First-principles data

We ran HSE06 + one-dimensional multiphonon theory on a V_Ga-Ge_Ga pair in wurtzite GaN in No. 186 (N↑ − N↓ equivalent to 1 μB at q = -1 and 0 μB at q = -2) (remark: from an extrapolated curve; other routes probably dominate; such values missed their lab check badly, and real capture can be far faster) and found that its hole capture cross section by direct multiphonon emission at 300 K for the defect in charge state -2 is 1.9e-21 cm², its hole capture cross section by direct multiphonon emission at 150 K for the defect in charge state -2 is 9.4e-22 cm², its hole capture cross section by direct multiphonon emission at 450 K for the defect in charge state -2 is 7.4e-21 cm², its Cp (300 K, direct multiphonon capture, defect charge q = -2 before capture) is 1.9e-14 cm³/s and its local Arrhenius activation energy of the cross-section for capturing a hole at charge -2, near 300 K is 0.06 eV.

When a H_i-V_Si pair in 4H-SiC (h configuration on the Si sublattice, M(q = -1) = 2 μ_B, M(q = -2) = 1 μ_B, with the q = -2 state metastable) is calculated with r2SCAN + one-dimensional multiphonon theory with HSE06 coupling (remark: the spin is unsure; from an extrapolated curve; such values missed their lab check badly, and real capture can be far faster), the direct MPE electron capture cross section at 300 K (initial charge -1) is 1.8e-19 cm².

When the O_i defect in wurtzite AlN (total spin moment of 1 μB in the -1 charge state and 0 μB in the -2 charge state, with a metastable structure in the -1 charge state) is calculated with r2SCAN + one-dimensional multiphonon theory with HSE06 coupling (remark: one charge is never the lowest (negative U); such values missed their lab check badly, and real capture can be far faster), the direct MPE electron capture cross section at 300 K (initial charge -1) is 1.2e-21 cm².

When the O_i defect in beta-Ga2O3 (N↑ − N↓ equivalent to 1 μB at q = +1 and 0 μB at q = 0) is calculated with HISS + one-dimensional multiphonon theory with HSE06 coupling (remark: other routes probably dominate; depends on where the coupling is taken; such values missed their lab check badly, and real capture can be far faster), the direct MPE electron capture cross section at 300 K (initial charge +1) is 1e-17 cm².

When the Ir_Ti defect in tetragonal SrTiO3 in No. 140 (N↑ − N↓ equivalent to 1 μB at q = 0 and 0 μB at q = -1) is calculated with r2SCAN + one-dimensional multiphonon theory with HSE06 coupling (remark: the carrier changes its orbital on the way; depends on the cell's size; may include a distortion of the host itself; from an extrapolated curve; other routes probably dominate; such values missed their lab check badly, and real capture can be far faster), the hole capture cross section by direct multiphonon emission at 300 K for the defect in charge state -1 is 6.1e-17 cm².

We ran HISS + one-dimensional multiphonon theory with HSE06 coupling on Ti on Cd's site in zinc-blende CdTe in F-43m (net spin 1 μB at charge +1 and 2 μB at charge 0) (remark: other routes probably dominate; such values missed their lab check badly, and real capture can be far faster) and found that its hole capture cross section by direct multiphonon emission at 300 K for the defect in charge state 0 is 5e-22 cm².

When a V_Zn-Al_Ga pair in InGaZnO4 in No. 10 (cation-ordered structure, total magnetic moment 1 μB for q = +1 and 0 μB for q = 0) is calculated with r2SCAN + one-dimensional multiphonon theory with HSE06 coupling (remark: one charge is never the lowest (negative U); the spin is unsure; from an extrapolated curve; other routes probably dominate; such values missed their lab check badly, and real capture can be far faster), the direct MPE electron capture cross section at 300 K (initial charge +1) is 4.4e-15 cm².

We ran r2SCAN + one-dimensional multiphonon theory with HSE06 coupling on the Al_i defect in sapphire (Al2O3) (N↑ − N↓ equivalent to 0 μB at q = +3 and 1 μB at q = +2) (remark: one charge is never the lowest (negative U); from an extrapolated curve; other routes probably dominate; such values missed their lab check badly, and real capture can be far faster) and found that its direct MPE electron capture cross section at 300 K (initial charge +3) is 5.1e-16 cm².